In1 La1 Pd1 Sr1 (F-43m, No. 216) | PET-MAD-S 1.6 (machine-learned potential) | lowest optical phonon at the zone centre (negative if imaginary) 16.94 cm⁻¹
C1 Si1 Sn1 (Imm2, No. 44), -1.2% biaxial strain in the (001) plane | GGA-PBEsol | lowest optical phonon at the zone centre (negative if imaginary) 84.14 cm⁻¹
As1 Ga1 P1 Tl1 (R3m, No. 160) | GGA-PBEsol | volume 25 Å³/atom
MgZn4O5 (I4/mmm), +0.75% biaxial strain in the (100) plane | HSE | calculated band gap 3.0 eV; vs experimental value: Zn0.8Mg0.2O (alloy, wurtzite, P63mc): optical gap 3.75 eV (film, 300 K, nominal composition, Mg fraction 0.1725 by EDX, Tauc plot of absorption)
As1 Ba2 Ca4 P2 Sb1 (I4mm, No. 107) | M06-SX | calculated band gap 2.2 eV
Al3 As1 In1 P3 (Amm2, No. 38), at 0.5 GPa | r²SCAN | longest distance from As to its first shell of neighbours 2.547 Å | change in volume -0.608 %
Al5N2AsSb2 (Cm) | GGA-PBEsol | volume 18 Å³/atom
ZrMo3Se2Te6 (P3m1) | r²SCAN+rVV10 | energy of formation -0.5 eV/atom